BFeY (P4/nmm) by PET-OMat-S (machine-learned potential) => shear modulus (Hill average) 47.43 GPa, Young's modulus (Hill average) 115.6 GPa, elastic constant C11 124.6 GPa, elastic constant C12 25.11 GPa, elastic constant C13 57.06 GPa, elastic constant C33 89.97 GPa
Cu₂Ni₅V (I4/mmm) by MACE-MPA-0 (machine-learned potential) => shear modulus (Hill average) 91.67 GPa, Young's modulus (Hill average) 235.4 GPa, elastic constant C11 261.7 GPa, elastic constant C12 151.1 GPa, elastic constant C13 138.2 GPa, elastic constant C33 258.6 GPa
Cd₂TiZn (P4/mmm) by r2SCAN meta-GGA (remark: doubtful: differences from other cells or methods may come from unequal k-meshes, smearings or other settings) => shear modulus (Hill average) 33.64 GPa, Young's modulus (Hill average) 90.01 GPa, elastic constant C11 112.4 GPa, elastic constant C12 97.12 GPa, elastic constant C13 71.48 GPa, elastic constant C33 128.7 GPa
Ga₃In₂Mg₃ (Immm) by PET-OMAD-S (machine-learned potential) => shear modulus (Hill average) 9.23 GPa, Young's modulus (Hill average) 25.98 GPa, Poisson's ratio (Hill average) 0.408, longitudinal speed of sound in a polycrystal 3.375 km/s, transverse speed of sound in a polycrystal 1.329 km/s, elastic Debye temperature 164.3 K
Co₃Cu₄Ta₃ (P3m1) by PET-OMat-S (machine-learned potential) => shear modulus (Hill average) 26.45 GPa, Young's modulus (Hill average) 75.09 GPa, elastic constant C11 185.2 GPa, elastic constant C12 168.5 GPa, elastic constant C13 107.4 GPa, elastic constant C33 261.2 GPa
As₂S₂SiV₂ (P6̄m2) by PET-MAD-S 1.6 (machine-learned potential) => shear modulus (Hill average) 38.29 GPa, Young's modulus (Hill average) 101.3 GPa, elastic constant C11 147.3 GPa, elastic constant C12 103.5 GPa, elastic constant C13 48.64 GPa, elastic constant C33 165.7 GPa
HfZr2PdNi3Sb4 (Pm) by SevenNet-l3i5 (machine-learned potential) => shear modulus (Hill average) 27.87 GPa, Young's modulus (Hill average) 76.23 GPa, Poisson's ratio (Hill average) 0.367, longitudinal speed of sound in a polycrystal 3.912 km/s, transverse speed of sound in a polycrystal 1.791 km/s, elastic Debye temperature 222.7 K
CoMnPtV (Pmmm) by SevenNet-0 (machine-learned potential) (remark: doubtful: it relaxed to a cell whose proportions differ from the given one's by over 8%) => shear modulus (Hill average) 39.69 GPa, Young's modulus (Hill average) 110.0 GPa, Poisson's ratio (Hill average) 0.385, longitudinal speed of sound in a polycrystal 4.366 km/s, transverse speed of sound in a polycrystal 1.888 km/s, elastic Debye temperature 267.2 K
Cd₂S₃SeSn₂ (R3̄m) by PET-OMAD-S (machine-learned potential) => shear modulus (Hill average) 24.90 GPa, Young's modulus (Hill average) 66.21 GPa, elastic constant C11 93.47 GPa, elastic constant C12 45.18 GPa, elastic constant C13 53.80 GPa, elastic constant C33 90.71 GPa
Co₆FeV (P6̄m2) by PET-OMat-S (machine-learned potential) => shear modulus (Hill average) 104.4 GPa, Young's modulus (Hill average) 259.7 GPa, elastic constant C11 327.3 GPa, elastic constant C12 117.1 GPa, elastic constant C13 73.12 GPa, elastic constant C33 341.1 GPa
Ge₅SSe₃Te (R3m) by SevenNet-l3i5 (machine-learned potential) (remark: doubtful: it relaxed to a cell whose proportions differ from the given one's by over 8%) => shear modulus (Hill average) 12.47 GPa, Young's modulus (Hill average) 32.70 GPa, elastic constant C11 73.99 GPa, elastic constant C12 28.61 GPa, elastic constant C13 21.13 GPa, elastic constant C33 23.05 GPa
Co₃Cr (Pmmn), constrained to the CrRu₃ lattice by MACE-MPA-0 (machine-learned potential) => shear modulus (Hill average) 51.38 GPa, Young's modulus (Hill average) 112.1 GPa, Poisson's ratio (Hill average) 0.091, longitudinal speed of sound in a polycrystal 4.028 km/s, transverse speed of sound in a polycrystal 2.703 km/s, elastic Debye temperature 369.1 K
Ag₂CuFeO₈P₂ (P4̄), constrained to the Ag₂FeCuAs₂O₈ lattice by DFT (PBEsol) => shear modulus (Hill average) 23.46 GPa, Young's modulus (Hill average) 60.25 GPa, elastic constant C11 126.8 GPa, elastic constant C12 55.94 GPa, elastic constant C13 36.44 GPa, elastic constant C33 32.74 GPa
Br₅ClHf₂ (Amm2) by rVV10 (remark: doubtful: this method may have relaxed the cell to another structure than the given one) => shear modulus (Hill average) 11.40 GPa, Young's modulus (Hill average) 28.57 GPa
PtSSe₃Zr (Pm) by MACE-MPA-0+D3(BJ) (machine-learned potential) => shear modulus (Hill average) 19.92 GPa, Young's modulus (Hill average) 51.96 GPa, Poisson's ratio (Hill average) 0.304
BiLuO₆Sr₂ (C2/m) by DFT (PBEsol) => shear modulus (Hill average) 64.68 GPa, Young's modulus (Hill average) 166.7 GPa, Poisson's ratio (Hill average) 0.288, longitudinal speed of sound in a polycrystal 5.387 km/s, transverse speed of sound in a polycrystal 2.937 km/s